{"compound": "MnNiCu2", "space_group": "I4/mmm", "system": "substitutional Fe on the Mn site, substituted fraction x = 1/9", "method": "MACE-MPA-0 (machine-learned potential)", "substitution energy [eV]": 0.48}
{"compound": "TiNb2Sn", "space_group": "P4_2/mmc", "system": "neutral Sn-on-Nb antisite, relative to the pure elements, supercell of 32 atoms", "method": "r2SCAN+SOC", "remark": "doubtful: it includes the strain energy of another functional's geometry", "formation energy [eV]": 0.24}
{"compound": "Sc2SbBi", "space_group": "Pbcm", "method": "v2-sregTM", "density of states within about 0.4 eV of the Fermi level [states/eV per atom]": 0.274}
{"compound": "ScRuIn", "space_group": "I4mm", "method": "PET-OMat-S (machine-learned potential)", "bulk modulus [GPa]": 112}
{"compound": "Ba6HfO8", "space_group": "Fm-3m", "system": "neutral Ba self-interstitial, cell size N_atoms = 30", "method": "HSE06 hybrid DFT", "theoretical widest gap near the Fermi level [eV]": 2.631, "theoretical gap between filled and empty levels [eV]": 0.000}
{"compound": "AgAlO2", "space_group": "Pna21", "system": "(100) surface, 10.7 Å film", "method": "r2SCAN+D3(BJ)-ATM", "ionization energy [eV]": 5.46}
{"compound": "Ta3WMo2", "space_group": "P4/mmm", "system": "(110) surface, 6.8 Å film", "method": "r2SCAN meta-GGA", "density of states within about 0.2 eV of the Fermi level [states/eV per atom]": 0.998}
{"compound": "Ga5Al3N6P2", "space_group": "Cm", "system": "substitutional Mg on the Al site (site 3 of 3), substituted fraction x = 1/6", "method": "r2SCAN meta-GGA", "density of states within about 0.4 eV of the Fermi level [states/eV per atom]": 0.054}
{"compound": "TiAl3-type VPt3", "system": "substitutional Ir on the vanadium site, with 20% iridium", "method": "LDA+SOC", "density of states within about 0.4 eV of the Fermi level [states/eV per atom]": 0.996, "net spin moment of the cell [μB]": 0.080, "largest spin moment on one atom [μB]": 0.023}
{"compound": "Mg3Zn8Al", "space_group": "R3m", "system": "Ca substituting for Mg (next to 1 Al, 3 Mg and 12 Zn), 8.33% Ca", "method": "r2SCAN+D4", "remark": "doubtful", "density of states within about 0.4 eV of the Fermi level [states/eV per atom]": 0.264}
{"compound": "In2Ga2SSe3", "space_group": "P1", "method": "GW (G0W0@r2SCAN)", "theoretical widest gap near the Fermi level [eV]": 1.642, "theoretical gap between filled and empty levels [eV]": 1.642}
{"compound": "SrIr2As2", "space_group": "I4/mmm", "system": "substitutional Sn on the As site, substituted fraction x = 1/10", "method": "r2SCAN meta-GGA", "substitution energy [eV]": 0.58}